When Ta2Si in I4/mcm is calculated with LDA, the electronic density of states near the Fermi level (within about 0.2 eV) is 0.571 states/eV per atom.

When Bi2 In2 S5 in No. 164 (using the In$_{2}$Bi$_{2}$Se$_{5}$ cell parameters) is calculated with HSE06+D3(BJ), the electronic density of states near the Fermi level (within about 0.2 eV) is 0.158 states/eV per atom.

We ran PBEsol on Ag1 Au1 La2 in No. 38 and found that its electronic density of states near the Fermi level (within about 0.2 eV) is 0.848 states/eV per atom, its avg. Fermi velocity v$_{F}$ is 3.211 10⁵ m/s, its Drude plasma energy ħω_p averaged over directions is 3.316 eV and its (ρλ)_avg over directions is 18.97 10⁻¹⁶ Ω m².

We ran SOGGA on Mg5 Sn2 Ti1 in No. 21 (using the Mg$_{5}$TiAl$_{2}$ cell parameters) and found that its electronic density of states near the Fermi level (within about 0.2 eV) is 0.577 states/eV per atom, its spin polarisation in the vicinity of the Fermi level is 2.16 % and its highest spin moment of any atom is 0.698 Bohr magnetons.

When La3GaO in Pm-3m is calculated with r2SCAN, the electronic density of states near the Fermi level (within about 0.2 eV) is 0.600 states/eV per atom, the Drude plasma energy ħω_p averaged over directions is 3.964 eV and the (ρλ)_avg over directions is 17.37 10⁻¹⁶ Ω m².

When Al1 C1 La3 in No. 221 is calculated with HSE06, the electronic density of states near the Fermi level (within about 0.2 eV) is 0.418 states/eV per atom.

We ran HSE06 on TaNbCrRu in P4mm and found that its electronic density of states near the Fermi level (within about 0.2 eV) is 0.241 states/eV per atom and its avg. Fermi velocity v$_{F}$ is 5.270 10⁵ m/s.

We ran r2SCAN+rVV10 on 2H-NbS$_{2}$ ((0001)-plane biaxial strain: -1.2%) and found that its electronic density of states near the Fermi level (within about 0.2 eV) is 0.848 states/eV per atom, its strain energy per atom is 4.434 meV per atom and its mean in-plane stress (negative in compression) is -3.150 GPa.